Computed values

When SrMgZnN2 in I4mm is calculated with MS1, the theoretical band gap is 0.3 eV.
When cubic zinc selenide (+3% uniaxial strain along [001], other dimensions held) is calculated with AM05, the theoretical band gap is 1.1 eV. Measurements on unstrained ZnSe (cubic, F-43m) find a band gap of 2.6 eV.
We ran LAK on AuAl in No. 187 and found that its theoretical band gap is 0.0 eV. Experiment gives AuAl (phase not stated) a band gap of 0 eV (metallic, no gap).
When gamma-yttrium disilicate in No. 14 is calculated with DD-r2SCANH, the theoretical band gap is 8.5 eV.